formula  symmetry  system  functional  remark  surface energy γ [J m-2]  expt.
hcp Hf (10-10)  #194  thickness t = 13.7 Å  MACE-MPA-0 (machine-learned potential)  -  1.83  -
TiBrCl  P4/nmm  (100) surface, 6.9 Å film  PET-OMat-S+D3(BJ) (machine-learned potential)  -  0.41  -
BeZn2SSe2 (11-20)  #156  thickness t = 7.6 Å  r2SCAN+D4  doubtful: it includes the strain energy of another functional's geometry  0.41  -
dhcp Al  P63/mmc  (0001) surface, 7.0 Å film  DFT (PBEsol)  -  0.93  Al (Fm-3m): mean surface energy 0.98 J/m²
epsilon-Cu3Sn (100)  #59  thickness t = 6.4 Å  PBEsol+D3(BJ)  doubtful: it includes the strain energy of another functional's geometry  1.88  -
Mg2SnO4 (100)  #55  thickness t = 7.8 Å  PBEsol+D3  doubtful: it includes the strain energy of another functional's geometry  1.99  -
CdO (110)  #216  thickness t = 7.2 Å  PBE+D3  doubtful: it includes the strain energy of another functional's geometry  0.97  CdO (Fm-3m): mean surface energy 0.5 J/m² (rough surface enthalpy from heat of dissolution of powder, heat of solution calorimetry)
Mg5ZnO6  Cmmm  (010) surface, 12.7 Å film  LAK  doubtful: it includes the strain energy of another functional's geometry  1.04  -
manganosite (MnO)  -  (001) facet, thickness t = 6.7 Å  MACE-MPA-0 (machine-learned potential)  not the ground state  0.65  -
BeZnO2 (110)  #122  thickness t = 9.0 Å  PET-MAD-S 1.6 (machine-learned potential)  -  1.28  -
CoCuGa3  P3m1  (11-20) surface, 4.1 Å film  DFT (PBE)  -  1.10  -
TiGeSi (001)  #15  thickness t = 4.3 Å  PET-MAD-S 1.6 (machine-learned potential)  -  1.67  -
zinc-blende InP  F-43m  (110) surface, 16.6 Å film  DFT (PBEsol)  -  0.69  surface energy 0.86 J/m² (single crystal, (110) face, indentation bend fracture)
rock-salt CdSe (110)  -  thickness t = 4.0 Å  DFT (PBE)  doubtful: it includes the strain energy of another functional's geometry  0.26  -
Pb5S4Te (010)  #12  thickness t = 8.6 Å  PET-OMat-S (machine-learned potential)  -  0.22  -
CdPb (11-20)  #187  thickness t = 8.5 Å  PET-OMat-S (machine-learned potential)  -  0.27  -
Co2NiSi6 (100)  #139  thickness t = 7.5 Å  PET-OMat-S (machine-learned potential)  -  1.54  -
Ag2CuAl (010)  #8  thickness t = 5.9 Å  DFT-LDA  doubtful: it includes the strain energy of another functional's geometry  1.65  -
PaSb2  P4/nmm  (100) surface, 4.3 Å film  MACE-MPA-0 (machine-learned potential)  -  0.80  -
Ni3Al4 (001)  #12  thickness t = 13.7 Å  DFT (PBE)  -  1.39  -
NaLaOSe (11-20)  #160  thickness t = 4.0 Å  r2SCAN meta-GGA  doubtful: it includes the strain energy of another functional's geometry  0.41  -
CoNiB (010)  #46  thickness t = 4.9 Å  DFT (PBEsol)  -  3.20  -
β-SrSi2  I41/amd  (100) surface, 8.8 Å film  rev-vdW-DF2  doubtful: it includes the strain energy of another functional's geometry  0.97  -
rutile MoO2 (001)  -  thickness t = 4.8 Å  CHGNet 0.3.0 (machine-learned potential)  -  1.16  -